First-principles data

Cu2YCeO2Te2 (#99) by DFT (r2SCAN) => average Ce Bader charge 1.97 e, average Y Bader charge 2.15 e, average Cu Bader charge 0.24 e, average O Bader charge -1.39 e, average Te Bader charge -0.90 e
Sc2Y3Ge3 (#193) by DFT (r2SCAN) => average Y Bader charge 1.43 e, average Sc Bader charge 1.43 e, average Ge Bader charge -2.23 e
Co3Ir (Pmm2) by DFT (r2SCAN) => average Co Bader charge 0.22 e, average Ir Bader charge -0.67 e
Ga2Pd5Mg (#139) by DFT (r2SCAN) => average Mg Bader charge 1.60 e, average Pd Bader charge -0.50 e, average Ga Bader charge 0.45 e
GaH4Br (P1) by r2SCAN+rVV10 => average Ga Bader charge 0.65 e, average H Bader charge -0.01 e, average Br Bader charge -0.62 e
MnHgTe2 (#160) by r2SCAN+rVV10 => average Hg Bader charge 0.02 e, average Mn Bader charge 0.86 e, average Te Bader charge -0.44 e
C14H14N2Na2O5 (#7) by r2SCAN+rVV10 => average Na Bader charge 0.89 e, average C Bader charge 0.27 e, average O Bader charge -1.31 e, average N Bader charge -1.24 e, average H Bader charge 0.24 e
Pt4NiCo5 (#47) by DFT (r2SCAN) => average Co Bader charge 0.49 e, average Ni Bader charge 0.01 e, average Pt Bader charge -0.62 e
EuMgGe (Pnma) by DFT (r2SCAN) => average Eu Bader charge 1.19 e, average Mg Bader charge 1.44 e, average Ge Bader charge -2.63 e
Ga2Co5Sm2 (#166) by DFT (r2SCAN) => average Sm Bader charge 1.37 e, average Co Bader charge -0.48 e, average Ga Bader charge -0.17 e
Pt5HfSi (#123) by DFT (r2SCAN) => average Hf Bader charge 2.03 e, average Pt Bader charge -0.70 e, average Si Bader charge 1.47 e
IrRuYP2 (#119) by DFT (r2SCAN) => average Y Bader charge 1.75 e, average Ru Bader charge -0.21 e, average Ir Bader charge -0.69 e, average P Bader charge -0.42 e
E-Al18Cr2Mg3 by DFT (r2SCAN) => average Mg Bader charge 1.51 e, average Cr Bader charge -1.47 e, average Al Bader charge -0.09 e
C26H36Al2Cl6N2 (#2) by r2SCAN+rVV10 => average N Bader charge -1.44 e, average H Bader charge 0.03 e, average Al Bader charge 2.47 e, average C Bader charge 0.07 e, average Cl Bader charge -0.82 e
GaTa2Zr (#63) by DFT (r2SCAN) => average Zr Bader charge 1.31 e, average Ta Bader charge 0.08 e, average Ga Bader charge -1.48 e
HfAl2 (I41/amd) by DFT (r2SCAN) => average Hf Bader charge 0.75 e, average Al Bader charge -0.37 e
C28H20Cl6N4 (#2) by r2SCAN+rVV10 => average C Bader charge 0.17 e, average H Bader charge 0.08 e, average N Bader charge -1.29 e, average Cl Bader charge -0.20 e
Pt4Sr2Ge3Sb (#115) by DFT (r2SCAN) => average Sr Bader charge 1.44 e, average Pt Bader charge -1.04 e, average Ge Bader charge 0.31 e, average Sb Bader charge 0.37 e
Ba7CrB6O18 (#2) by r2SCAN+U => average Ba Bader charge 1.63 e, average Cr Bader charge 2.13 e, average B Bader charge 2.39 e, average O Bader charge -1.55 e
IrMnCuO6 (#2) by r2SCAN+U => average Cu Bader charge 1.33 e, average Mn Bader charge 2.01 e, average Ir Bader charge 2.25 e, average O Bader charge -0.93 e
PtCsO2 (#63) by r2SCAN+rVV10 => average Cs Bader charge 0.87 e, average Pt Bader charge 1.04 e, average O Bader charge -0.95 e
SrLaMnFeO6 (Cm) by r2SCAN+U => average Sr Bader charge 1.62 e, average La Bader charge 2.17 e, average Mn Bader charge 1.99 e, average Fe Bader charge 1.93 e, average O Bader charge -1.28 e
ZnPd3Ba2Sb4 (#115) by r2SCAN+rVV10 => average Ba Bader charge 1.28 e, average Pd Bader charge -0.64 e, average Zn Bader charge 0.22 e, average Sb Bader charge -0.21 e
AlAu5 (#12) by DFT (r2SCAN) => average Au Bader charge -0.41 e, average Al Bader charge 2.04 e